DFT results

harmonic transition-state theory on rev-vdW-DF2 predicts that the surface reaction SiHCl3* → SiHCl2* + Cl* over CoSi(100) (Co/Si termination) at an iPr-dad coverage of 0.6 per nm² (1.56 nm² cell, iPr-dad: 1,4-diisopropyl-1,4-diazabutadiene) (remark: this method missed its lab check on clean surfaces' barriers) has a log10 of the forward rate constant in s⁻¹ (200 °C) of 8.0, a log10 of the forward rate constant in s⁻¹ (300 °C) of 8.9, a log10 of the forward rate constant in s⁻¹ (400 °C) of 9.5, a log10 of the backward rate constant in s⁻¹ (300 °C, per site at unit coverages) of 5.3 and a log10 of the reaction probability per collision from the gas (300 °C, if the layer doesn't block it) of 0.0.
harmonic transition-state theory on optB88-vdW//rev-vdW-DF2 gives the elementary step CCCHCCC* → CCHCC* + C2* over the Al/Ir termination of IrAl(110) after deposition of 15.6 Al atoms per nm² (1.02 nm² cell) (remark: the same calculation in rev-vdW-DF2 missed its lab check on clean surfaces' barriers; the surface itself rearranges; an adsorbed state may be short-lived; the barrier may be too high, as the path starts above the reactants' lowest state) a log10 of the forward rate constant in s⁻¹ (200 °C) of -7.7, a log10 of the forward rate constant in s⁻¹ (300 °C) of -3.9, a log10 of the forward rate constant in s⁻¹ (400 °C) of -1.3 and a log10 of the backward rate constant in s⁻¹ (300 °C, per site at unit coverages) of 0.1.
harmonic transition-state theory on rev-vdW-DF2 predicts that the formation of SiH3SiH2SiH2* and HI* from Si3H8* and I* on the silicon-terminated HfSi(210) surface (indexed with b < c < a) (remark: this method missed its lab check on barriers; an adsorbate has partly split) has a log10 of the forward rate constant in s⁻¹ (200 °C, per site at unit coverages) of 1.1, a log10 of the forward rate constant in s⁻¹ (300 °C, per site at unit coverages) of 3.2, a log10 of the forward rate constant in s⁻¹ (400 °C, per site at unit coverages) of 4.7 and a log10 of the backward rate constant in s⁻¹ (300 °C, per site at unit coverages) of 12.3.
harmonic transition-state theory on rev-vdW-DF2 predicts that the reaction Ru(dmpd)2* → Ru(CH3C(CH)CHC(CH2)CH3)(dmpd)* + H* on Ru(0001) precovered with 5.0 H per nm² (1.59 nm² cell, dmpd: 2,4-dimethylpentadienyl) (remark: this method missed its lab check on clean surfaces' barriers; the search may have missed a lower arrangement of the layer; may be too fast, as any rise to the separated fragments isn't counted) has a log10 of the forward rate constant in s⁻¹ (200 °C) of 12.2, a log10 of the forward rate constant in s⁻¹ (300 °C) of 12.4 and a log10 of the forward rate constant in s⁻¹ (400 °C) of 12.5.
harmonic transition-state theory on optB88-vdW//rev-vdW-DF2 gives the dissociation of adsorbed Ta(CH3O)4(NH2) to adsorbed Ta(CH3O)4 and NH2 on N-terminated ε-TaN(10-11) (remark: the same calculation in rev-vdW-DF2 missed its lab check on barriers; a bond is so stretched that an adsorbate may be little more than its pieces) a log10 of the forward rate constant in s⁻¹ (200 °C) of 7.0, a log10 of the forward rate constant in s⁻¹ (300 °C) of 8.1 and a log10 of the forward rate constant in s⁻¹ (400 °C) of 8.9.
harmonic transition-state theory on r2SCAN+rVV10//rev-vdW-DF2 gives the reaction AlH(N(CH3)2)2* → Al(N(CH3)2)2* + H* on Al/Cu-terminated θ-CuAl2(101) (remark: the same calculation in rev-vdW-DF2 missed its lab check on barriers) a log10 of the forward rate constant in s⁻¹ (200 °C) of 9.9, a log10 of the forward rate constant in s⁻¹ (300 °C) of 10.7, a log10 of the forward rate constant in s⁻¹ (400 °C) of 11.3, a log10 of the backward rate constant in s⁻¹ (300 °C, per site at unit coverages) of 10.9 and a log10 of the reaction probability per collision from the gas (300 °C) of 0.0.
harmonic transition-state theory on RPBE//rev-vdW-DF2 gives the reaction Ir(MeCp)(cod)* → Ir(cyclo[C(CH2)CHCHCHCH])(cod)* + H* on Ir(211) (cod: 1,5-cyclooctadiene) (remark: an adsorbate's ring lies on the surface, and has nearly left its metal) a log10 of the forward rate constant in s⁻¹ (200 °C) of 7.5, a log10 of the forward rate constant in s⁻¹ (300 °C) of 8.4, a log10 of the forward rate constant in s⁻¹ (400 °C) of 9.1 and a log10 of the backward rate constant in s⁻¹ (300 °C, per site at unit coverages) of 1.1.
harmonic transition-state theory on rev-vdW-DF2 gives the reaction Rh(acac)(cod)* → Rh(acac)* + cod* on Rh(111) precovered with 5.7 NH per nm² (1.57 nm² cell, acac: acetylacetonate, cod: 1,5-cyclooctadiene) (remark: this method missed its lab check on clean surfaces' barriers; only an estimate, as no saddle converged; may be too fast, as any rise to the separated fragments isn't counted) a log10 of the forward rate constant in s⁻¹ (200 °C) of -6.4, a log10 of the forward rate constant in s⁻¹ (300 °C) of -2.7 and a log10 of the forward rate constant in s⁻¹ (400 °C) of 0.0.
harmonic transition-state theory on r2SCAN+rVV10//rev-vdW-DF2 predicts that the reaction H2O2* + O* → OOH* + OH* on Mo(110) precovered with 10.7 O per nm² (1.12 nm² cell) (remark: the same calculation in rev-vdW-DF2 missed its lab check on clean surfaces' barriers; an adsorbed state may be short-lived; the layer has a lower arrangement that the search missed; the layer rearranges into a higher form than its reference, and a lower one may exist; only an estimate, as no saddle converged) has a log10 of the forward rate constant in s⁻¹ (200 °C, per site at unit coverages) of 8.3, a log10 of the forward rate constant in s⁻¹ (300 °C, per site at unit coverages) of 9.0 and a log10 of the forward rate constant in s⁻¹ (400 °C, per site at unit coverages) of 9.6.
harmonic transition-state theory on r2SCAN+rVV10//rev-vdW-DF2 predicts that the reaction CNH2* → NH2* + C* on Co/Si-terminated CoSi2(110) (remark: the same calculation in rev-vdW-DF2 missed its lab check on barriers) has a log10 of the forward rate constant in s⁻¹ (200 °C) of -1.5, a log10 of the forward rate constant in s⁻¹ (300 °C) of 0.9, a log10 of the forward rate constant in s⁻¹ (400 °C) of 2.7 and a log10 of the backward rate constant in s⁻¹ (300 °C, per site at unit coverages) of -3.9.
harmonic transition-state theory on optB88-vdW//rev-vdW-DF2 gives the reaction Al(N(CH3)2)2(CH3)* → Al(N(CH3)2)(CH3)* + N(CH3)2* on Al-terminated Al3Ti(110) precovered with 8.6 C per nm² (1.4 nm² cell) (remark: the same calculation in rev-vdW-DF2 missed its lab check on clean surfaces' barriers; the surface itself rearranges; the layer rearranges into a lower form than its reference; the layer has a lower arrangement that the search missed; counts from the reactant's rearranged layer; may include a further rebuilding of the surface) a log10 of the forward rate constant in s⁻¹ (200 °C) of 8.7, a log10 of the forward rate constant in s⁻¹ (300 °C) of 9.6, a log10 of the forward rate constant in s⁻¹ (400 °C) of 10.2 and a log10 of the backward rate constant in s⁻¹ (300 °C, per site at unit coverages) of 9.7.
harmonic transition-state theory on optB88-vdW//rev-vdW-DF2 gives CH3OH_ad → CH3_ad + OH_ad on ZrSi2(021) (Si-term., c < a < b) (remark: the same calculation in rev-vdW-DF2 missed its lab check on barriers; a lower path, on which other bonds change too, may exist) a log10 of the forward rate constant in s⁻¹ (200 °C) of 0.5, a log10 of the forward rate constant in s⁻¹ (300 °C) of 2.8, a log10 of the forward rate constant in s⁻¹ (400 °C) of 4.4, a log10 of the backward rate constant in s⁻¹ (300 °C, per site at unit coverages) of -16.6 and a log10 of the reaction probability per collision from the gas (300 °C) of -7.0.
harmonic transition-state theory on rev-vdW-DF2 predicts that the reaction Al(CH2CHCH2)* → Al* + CH2CHCH2* on Al-terminated Ni2Al3(10-11) (remark: this method missed its lab check on barriers) has a log10 of the forward rate constant in s⁻¹ (200 °C) of 6.0, a log10 of the forward rate constant in s⁻¹ (300 °C) of 7.1, a log10 of the forward rate constant in s⁻¹ (400 °C) of 7.9 and a log10 of the backward rate constant in s⁻¹ (300 °C, per site at unit coverages) of 1.6.
harmonic transition-state theory on RPBE//rev-vdW-DF2 predicts that the reaction Al(CH3)(Cp)* → Al(CH3)* + (Cp)* on Al/Rh-terminated RhAl(110) (remark: an adsorbate's ring lies on the surface, and has nearly left its metal) has a log10 of the forward rate constant in s⁻¹ (200 °C) of 11.4, a log10 of the forward rate constant in s⁻¹ (300 °C) of 11.7 and a log10 of the forward rate constant in s⁻¹ (400 °C) of 12.0.
harmonic transition-state theory on r2SCAN+rVV10//rev-vdW-DF2 predicts that the reaction Si2Cl6* → 2 SiCl3* on Si-terminated IrSi(011) (axes b < a < c) precovered with 7.6 Si per nm² (1.57 nm² cell) (remark: the same calculation in rev-vdW-DF2 missed its lab check on clean surfaces' barriers; only an estimate, as no saddle converged; may be too fast, as any rise to the separated fragments isn't counted) has a log10 of the forward rate constant in s⁻¹ (200 °C) of -0.8, a log10 of the forward rate constant in s⁻¹ (300 °C) of 1.7, a log10 of the forward rate constant in s⁻¹ (400 °C) of 3.4 and a log10 of the reaction probability per collision from the gas (300 °C) of -10.4.
harmonic transition-state theory on r2SCAN+rVV10//rev-vdW-DF2 predicts that the reaction Al(C2H5)Cl2* → AlCl2* + C2H5* on Al/Cu-terminated η2-CuAl(001) (axes b < c < a) (remark: the same calculation in rev-vdW-DF2 missed its lab check on barriers) has a log10 of the forward rate constant in s⁻¹ (200 °C) of 5.6, a log10 of the forward rate constant in s⁻¹ (300 °C) of 6.8, a log10 of the forward rate constant in s⁻¹ (400 °C) of 7.6, a log10 of the backward rate constant in s⁻¹ (300 °C, per site at unit coverages) of 9.7 and a log10 of the reaction probability per collision from the gas (300 °C) of 0.0.
harmonic transition-state theory on r2SCAN+rVV10//rev-vdW-DF2 predicts that the reaction Al(C2H5)(acac)* → Al(acac)* + C2H5* on Al/Ru-terminated RuAl(110) (acac: acetylacetonate) (remark: the same calculation in rev-vdW-DF2 missed its lab check on barriers; the slab's lower magnetic state isn't used) has a log10 of the forward rate constant in s⁻¹ (200 °C) of 7.7, a log10 of the forward rate constant in s⁻¹ (300 °C) of 9.0, a log10 of the forward rate constant in s⁻¹ (400 °C) of 9.9 and a log10 of the backward rate constant in s⁻¹ (300 °C, per site at unit coverages) of 9.8.
harmonic transition-state theory on rev-vdW-DF2 predicts that the reaction Co(EtCp)2* → Co(EtCp)* + (EtCp)* on Co(0001) (remark: this method missed its lab check on barriers; the path may rise further; only an estimate, as no saddle converged) has a log10 of the forward rate constant in s⁻¹ (200 °C) of -1.0, a log10 of the forward rate constant in s⁻¹ (300 °C) of 1.4, a log10 of the forward rate constant in s⁻¹ (400 °C) of 3.0, a log10 of the backward rate constant in s⁻¹ (300 °C, per site at unit coverages) of -11.2 and a log10 of the reaction probability per collision from the gas (300 °C) of -2.2.
harmonic transition-state theory on optB88-vdW//rev-vdW-DF2 predicts that the reaction HfCp2(NH)Cl2* → Hf(HCl)Cp2NCl* on Hf/N-terminated HfN(100) (remark: the same calculation in rev-vdW-DF2 missed its lab check on barriers; the path's real top is probably higher; probably too high; only an estimate, as no saddle converged) has a log10 of the forward rate constant in s⁻¹ (200 °C) of -18.2, a log10 of the forward rate constant in s⁻¹ (300 °C) of -12.4, a log10 of the forward rate constant in s⁻¹ (400 °C) of -8.4 and a log10 of the backward rate constant in s⁻¹ (300 °C) of 8.7.
harmonic transition-state theory on optB88-vdW//rev-vdW-DF2 predicts that the reaction Ni(Cp)* → Ni(cyclo[CCHCHCHCH])* + H* on Al-terminated NiAl(100) (remark: the same calculation in rev-vdW-DF2 missed its lab check on barriers) has a log10 of the forward rate constant in s⁻¹ (200 °C) of -1.2, a log10 of the forward rate constant in s⁻¹ (300 °C) of 1.2, a log10 of the forward rate constant in s⁻¹ (400 °C) of 2.9 and a log10 of the backward rate constant in s⁻¹ (300 °C, per site at unit coverages) of 0.6.
harmonic transition-state theory on optB88-vdW//rev-vdW-DF2 predicts that the reaction CH3CH(CH3)O* → CH3C(CH3)O* + H* on Si/Ti-terminated C54-TiSi2(131) (axes a < b < c) (remark: the same calculation in rev-vdW-DF2 missed its lab check on barriers) has a log10 of the forward rate constant in s⁻¹ (200 °C) of 2.5, a log10 of the forward rate constant in s⁻¹ (300 °C) of 4.3, a log10 of the forward rate constant in s⁻¹ (400 °C) of 5.6 and a log10 of the backward rate constant in s⁻¹ (300 °C, per site at unit coverages) of 8.1.
harmonic transition-state theory on r2SCAN+rVV10//rev-vdW-DF2 gives the reaction Zr(CH3CH(CH2)CH3)Br3* + H* → ZrBr3* + CH3CH(CH3)CH3* on Al-terminated D023-ZrAl3(110) (remark: the same calculation in rev-vdW-DF2 missed its lab check on barriers) a log10 of the forward rate constant in s⁻¹ (200 °C, per site at unit coverages) of 4.8, a log10 of the forward rate constant in s⁻¹ (300 °C, per site at unit coverages) of 6.3, a log10 of the forward rate constant in s⁻¹ (400 °C, per site at unit coverages) of 7.4 and a log10 of the backward rate constant in s⁻¹ (300 °C, per site at unit coverages) of 7.4.
harmonic transition-state theory on RPBE//rev-vdW-DF2 predicts that the reaction TiCpCl3* → Ti(cyclo[CCHCHCHCH])Cl3* + H* on Al-terminated γ-TiAl(110) precovered with 3.7 CH3CH(CH2)CH3 per nm² (1.37 nm² cell) (remark: the surface itself rearranges; may include the slab's own magnetism; the layer rearranges into a higher form than its reference, and a lower one may exist; may include a further rebuilding of the surface; may be too fast, as any rise to the separated fragments isn't counted; the reactant is unbound in this method, so this means little) has a log10 of the forward rate constant in s⁻¹ (200 °C) of -26.5, a log10 of the forward rate constant in s⁻¹ (300 °C) of -19.8 and a log10 of the forward rate constant in s⁻¹ (400 °C) of -15.1.
harmonic transition-state theory on RPBE//rev-vdW-DF2 gives SiCl2CH3(ads) → CH3(ads) + SiCl2(ads) on W(110) (remark: only an estimate, as no saddle converged; further bonds break past the saddle) a log10 of the forward rate constant in s⁻¹ (200 °C) of 2.7, a log10 of the forward rate constant in s⁻¹ (300 °C) of 4.6, a log10 of the forward rate constant in s⁻¹ (400 °C) of 5.8 and a log10 of the backward rate constant in s⁻¹ (300 °C, per site at unit coverages) of 6.1.
harmonic transition-state theory on r2SCAN+rVV10//rev-vdW-DF2 predicts that the reaction SiHCl3* → SiCl3* + H* on Si-terminated tetragonal MoSi2(112) precovered with 8.1 Cl per nm² (1.24 nm² cell) (remark: the same calculation in rev-vdW-DF2 missed its lab check on clean surfaces' barriers; the surface itself rearranges; the layer has a lower arrangement that the search missed; the layer rearranges into a higher form than its reference, and a lower one may exist; may include a further rebuilding of the surface; may be too fast, as any rise to the separated fragments isn't counted) has a log10 of the forward rate constant in s⁻¹ (200 °C) of -13.6, a log10 of the forward rate constant in s⁻¹ (300 °C) of -9.1 and a log10 of the forward rate constant in s⁻¹ (400 °C) of -6.0.
harmonic transition-state theory on rev-vdW-DF2 gives the reaction ScCl3* + SiH3* → ScCl2* + SiH3Cl* on Sc/Si-terminated ScSi(010) (axes c < a < b) (remark: this method missed its lab check on barriers; no saddle was found on the path) a log10 of the forward rate constant in s⁻¹ (200 °C, per site at unit coverages) of -12.6, a log10 of the forward rate constant in s⁻¹ (300 °C, per site at unit coverages) of -8.1, a log10 of the forward rate constant in s⁻¹ (400 °C, per site at unit coverages) of -5.0 and a log10 of the backward rate constant in s⁻¹ (300 °C, per site at unit coverages) of 10.5.
harmonic transition-state theory on r2SCAN+rVV10//rev-vdW-DF2 predicts that the reaction Cu(hfac)(vtms)* + H* → Cu(vtms)* + Hhfac* on Cu(111) (Hhfac: hexafluoroacetylacetone (enol), hfac: hexafluoroacetylacetonate, vtms: vinyltrimethylsilane, SiC5H12) (remark: the same calculation in rev-vdW-DF2 missed its lab check on barriers; the saddle is only one stage's, and another may be higher; DFT didn't follow the whole path) has a log10 of the forward rate constant in s⁻¹ (200 °C, per site at unit coverages) of 2.7, a log10 of the forward rate constant in s⁻¹ (300 °C, per site at unit coverages) of 4.6, a log10 of the forward rate constant in s⁻¹ (400 °C, per site at unit coverages) of 5.9 and a log10 of the backward rate constant in s⁻¹ (300 °C, per site at unit coverages) of 11.0.
harmonic transition-state theory on rev-vdW-DF2 predicts that the CH3N(C)CH2CH(CH3)O + O → CH3N(C)CH2C(CH3)O + OH reaction with all species adsorbed on Ni(111) (remark: this method missed its lab check on barriers) has a log10 of the forward rate constant in s⁻¹ (200 °C, per site at unit coverages) of -2.4, a log10 of the forward rate constant in s⁻¹ (300 °C, per site at unit coverages) of 0.4, a log10 of the forward rate constant in s⁻¹ (400 °C, per site at unit coverages) of 2.4 and a log10 of the backward rate constant in s⁻¹ (300 °C, per site at unit coverages) of 4.3.
harmonic transition-state theory on RPBE//rev-vdW-DF2 predicts that the reaction Ni(tmeda)Cl2* → NiCl2* + tmeda* on Ni/Si-terminated NiSi(111) precovered with 2.6 N(CH3)2 per nm² (1.54 nm² cell, tmeda: tetramethylethylenediamine) (remark: an adsorbed state may be short-lived; the path may rise further; only an estimate, as no saddle converged; may be too fast, as any rise to the separated fragments isn't counted; may be bound too weakly, as this method favours another spin; the reactant is unbound in this method, so this means little) has a log10 of the forward rate constant in s⁻¹ (200 °C) of 3.1, a log10 of the forward rate constant in s⁻¹ (300 °C) of 4.7 and a log10 of the forward rate constant in s⁻¹ (400 °C) of 5.8.
harmonic transition-state theory on RPBE//rev-vdW-DF2 predicts that the surface dissociation step SiF3CH3* + * → SiF2CH3* + F* on Si/Ti-terminated Ti5Si3(0001) (remark: the program warned about an electronic state) has a log10 of the forward rate constant in s⁻¹ (200 °C) of 12.6, a log10 of the forward rate constant in s⁻¹ (300 °C) of 12.6, a log10 of the forward rate constant in s⁻¹ (400 °C) of 12.6, a log10 of the backward rate constant in s⁻¹ (300 °C, per site at unit coverages) of 0.7 and a log10 of the reaction probability per collision from the gas (300 °C) of -1.4.
harmonic transition-state theory on optB88-vdW//rev-vdW-DF2 predicts that the reaction Sc(MeCp)3* → Sc(MeCp)2* + (MeCp)* on Al/Sc-terminated Al3Sc(111) precovered with 15.3 Al per nm² (2.03 nm² cell) (remark: the same calculation in rev-vdW-DF2 missed its lab check on clean surfaces' barriers; the surface itself rearranges; the barrier may be too high, as the path starts above the reactants' lowest state; only an estimate, as no saddle converged; may be too fast, as any rise to the separated fragments isn't counted) has a log10 of the forward rate constant in s⁻¹ (200 °C) of -0.4, a log10 of the forward rate constant in s⁻¹ (300 °C) of 1.9 and a log10 of the forward rate constant in s⁻¹ (400 °C) of 3.6.
harmonic transition-state theory on rev-vdW-DF2 predicts that the reaction W((CH3)3CN)2(N(CH3)2)2* → W(CH3C(CH2)(CH3)N)((CH3)3CN)(N(CH3)2)2* + H* on Si-terminated tetragonal WSi2(112) (remark: this method missed its lab check on barriers) has a log10 of the forward rate constant in s⁻¹ (200 °C) of -3.8, a log10 of the forward rate constant in s⁻¹ (300 °C) of -0.9, a log10 of the forward rate constant in s⁻¹ (400 °C) of 1.2, a log10 of the backward rate constant in s⁻¹ (300 °C, per site at unit coverages) of -5.8 and a log10 of the reaction probability per collision from the gas (300 °C) of 0.0.